Computed values

a single gas-phase pair of neutral Zn atoms (lowest electronic state found, interaction energy divided by the bare nuclear Coulomb repulsion) was studied in scalar-relativistic r²SCAN (remark: not checked against measurements), where its V(r)/[Z₁Z₂e²/(4πε₀r)] at a separation of 0.6 Å equals 0.0358, its V(r)/[Z₁Z₂e²/(4πε₀r)] at a separation of 0.7 Å equals 0.0246, its V(r)/[Z₁Z₂e²/(4πε₀r)] at a separation of 0.8 Å equals 0.0167, its V(r)/[Z₁Z₂e²/(4πε₀r)] at a separation of 0.9 Å equals 0.0115, its V(r)/[Z₁Z₂e²/(4πε₀r)] at a separation of 1 Å equals 0.00783 and its V(r)/[Z₁Z₂e²/(4πε₀r)] at a separation of 1.1 Å equals 0.00530.
an isolated system of one neutral gallium atom and one neutral barium atom (lowest electronic state found, interaction energy divided by the bare nuclear Coulomb repulsion) was studied in scalar-relativistic r²SCAN (remark: not checked against measurements), where its V(r)/[Z₁Z₂e²/(4πε₀r)] at a separation of 1.3 Å equals 0.00300, its V(r)/[Z₁Z₂e²/(4πε₀r)] at a separation of 1.4 Å equals 0.00222, its V(r)/[Z₁Z₂e²/(4πε₀r)] at a separation of 1.5 Å equals 0.00164, its V(r)/[Z₁Z₂e²/(4πε₀r)] at a separation of 1.6 Å equals 0.00120, its V(r)/[Z₁Z₂e²/(4πε₀r)] at a separation of 1.8 Å equals 0.000623 and its V(r)/[Z₁Z₂e²/(4πε₀r)] at a separation of 2 Å equals 0.000297.
Within scalar-relativistic r²SCAN, an isolated system of one neutral bromine atom and one neutral gold atom (lowest electronic state found, interaction energy divided by the bare nuclear Coulomb repulsion) (remark: not checked against measurements) is found to have a V(r)/[Z₁Z₂e²/(4πε₀r)] at a separation of 0.35 Å of 0.0831, a V(r)/[Z₁Z₂e²/(4πε₀r)] at a separation of 0.4 Å of 0.0654, a V(r)/[Z₁Z₂e²/(4πε₀r)] at a separation of 0.45 Å of 0.0519, a V(r)/[Z₁Z₂e²/(4πε₀r)] at a separation of 0.5 Å of 0.0410, a V(r)/[Z₁Z₂e²/(4πε₀r)] at a separation of 0.6 Å of 0.0261 and a V(r)/[Z₁Z₂e²/(4πε₀r)] at a separation of 0.7 Å of 0.0175.
an isolated system of one neutral yttrium atom and one neutral antimony atom (lowest electronic state found, interaction energy divided by the bare nuclear Coulomb repulsion) was studied in scalar-relativistic r²SCAN (remark: not checked against measurements), where its V(r)/[Z₁Z₂e²/(4πε₀r)] at a separation of 1.3 Å equals 0.00347, its V(r)/[Z₁Z₂e²/(4πε₀r)] at a separation of 1.4 Å equals 0.00255, its V(r)/[Z₁Z₂e²/(4πε₀r)] at a separation of 1.5 Å equals 0.00186, its V(r)/[Z₁Z₂e²/(4πε₀r)] at a separation of 1.6 Å equals 0.00135, its V(r)/[Z₁Z₂e²/(4πε₀r)] at a separation of 1.8 Å equals 0.000658 and its V(r)/[Z₁Z₂e²/(4πε₀r)] at a separation of 2 Å equals 0.000228.
Within scalar-relativistic r²SCAN, an isolated system of one neutral chlorine atom and one neutral mercury atom (lowest electronic state found, interaction energy divided by the bare nuclear Coulomb repulsion) (remark: not checked against measurements) is found to have a V(r)/[Z₁Z₂e²/(4πε₀r)] at a separation of 2.2 Å of -0.000120.
an isolated system of one neutral technetium atom and one neutral gold atom (lowest electronic state found, interaction energy divided by the bare nuclear Coulomb repulsion) was studied in scalar-relativistic r²SCAN (remark: not checked against measurements), where its V(r)/[Z₁Z₂e²/(4πε₀r)] at a separation of 0.4 Å equals 0.0632, its V(r)/[Z₁Z₂e²/(4πε₀r)] at a separation of 0.45 Å equals 0.0495, its V(r)/[Z₁Z₂e²/(4πε₀r)] at a separation of 0.5 Å equals 0.0391, its V(r)/[Z₁Z₂e²/(4πε₀r)] at a separation of 0.6 Å equals 0.0256, its V(r)/[Z₁Z₂e²/(4πε₀r)] at a separation of 0.7 Å equals 0.0173 and its V(r)/[Z₁Z₂e²/(4πε₀r)] at a separation of 0.8 Å equals 0.0116.
an isolated pair of neutral Te and Hf atoms (lowest electronic state found, the interaction energy over the bare nuclei's repulsion) was studied in scalar-relativistic r²SCAN (remark: not checked against measurements; lacks spin-orbit coupling, which matters here), where its V(r)/[Z₁Z₂e²/(4πε₀r)] at a separation of 1.8 Å equals 0.000272, its V(r)/[Z₁Z₂e²/(4πε₀r)] at a separation of 2 Å equals 1.44e-05, its V(r)/[Z₁Z₂e²/(4πε₀r)] at a separation of 2.2 Å equals -0.000125 and its V(r)/[Z₁Z₂e²/(4πε₀r)] at a separation of 2.4 Å equals -0.000191.
Within scalar-relativistic r²SCAN, an isolated system of one neutral cadmium atom and one neutral gold atom (lowest electronic state found, interaction energy divided by the bare nuclear Coulomb repulsion) (remark: not checked against measurements) is found to have a V(r)/[Z₁Z₂e²/(4πε₀r)] at a separation of 0.4 Å of 0.0612, a V(r)/[Z₁Z₂e²/(4πε₀r)] at a separation of 0.45 Å of 0.0479, a V(r)/[Z₁Z₂e²/(4πε₀r)] at a separation of 0.5 Å of 0.0383, a V(r)/[Z₁Z₂e²/(4πε₀r)] at a separation of 0.6 Å of 0.0255, a V(r)/[Z₁Z₂e²/(4πε₀r)] at a separation of 0.7 Å of 0.0171 and a V(r)/[Z₁Z₂e²/(4πε₀r)] at a separation of 0.8 Å of 0.0115.
an isolated pair of neutral He and I atoms (lowest electronic state found, the interaction energy over the bare nuclei's repulsion) was studied in scalar-relativistic r²SCAN (remark: not checked against measurements), where its V(r)/[Z₁Z₂e²/(4πε₀r)] at a separation of 0.35 Å equals 0.147, its V(r)/[Z₁Z₂e²/(4πε₀r)] at a separation of 0.4 Å equals 0.121, its V(r)/[Z₁Z₂e²/(4πε₀r)] at a separation of 0.45 Å equals 0.101, its V(r)/[Z₁Z₂e²/(4πε₀r)] at a separation of 0.5 Å equals 0.0861, its V(r)/[Z₁Z₂e²/(4πε₀r)] at a separation of 0.6 Å equals 0.0629 and its V(r)/[Z₁Z₂e²/(4πε₀r)] at a separation of 0.7 Å equals 0.0457.
an isolated system of one neutral potassium atom and one neutral cobalt atom (lowest electronic state found, interaction energy divided by the bare nuclear Coulomb repulsion) was studied in scalar-relativistic r²SCAN (remark: not checked against measurements), where its V(r)/[Z₁Z₂e²/(4πε₀r)] at a separation of 0.5 Å equals 0.0664, its V(r)/[Z₁Z₂e²/(4πε₀r)] at a separation of 0.6 Å equals 0.0430 and its V(r)/[Z₁Z₂e²/(4πε₀r)] at a separation of 0.7 Å equals 0.0272.
Within scalar-relativistic r²SCAN, an isolated system of one neutral magnesium atom and one neutral barium atom (lowest electronic state found, interaction energy divided by the bare nuclear Coulomb repulsion) (remark: not checked against measurements) is found to have a V(r)/[Z₁Z₂e²/(4πε₀r)] at a separation of 0.2 Å of 0.238, a V(r)/[Z₁Z₂e²/(4πε₀r)] at a separation of 0.25 Å of 0.184, a V(r)/[Z₁Z₂e²/(4πε₀r)] at a separation of 0.3 Å of 0.147, a V(r)/[Z₁Z₂e²/(4πε₀r)] at a separation of 0.35 Å of 0.118, a V(r)/[Z₁Z₂e²/(4πε₀r)] at a separation of 0.4 Å of 0.0952 and a V(r)/[Z₁Z₂e²/(4πε₀r)] at a separation of 0.45 Å of 0.0775.
an isolated system of one neutral zinc atom and one neutral krypton atom (lowest electronic state found, interaction energy divided by the bare nuclear Coulomb repulsion) was studied in scalar-relativistic r²SCAN (remark: not checked against measurements), where its V(r)/[Z₁Z₂e²/(4πε₀r)] at a separation of 0.25 Å equals 0.176, its V(r)/[Z₁Z₂e²/(4πε₀r)] at a separation of 0.3 Å equals 0.138, its V(r)/[Z₁Z₂e²/(4πε₀r)] at a separation of 0.35 Å equals 0.107, its V(r)/[Z₁Z₂e²/(4πε₀r)] at a separation of 0.4 Å equals 0.0848, its V(r)/[Z₁Z₂e²/(4πε₀r)] at a separation of 0.45 Å equals 0.0686 and its V(r)/[Z₁Z₂e²/(4πε₀r)] at a separation of 0.5 Å equals 0.0555.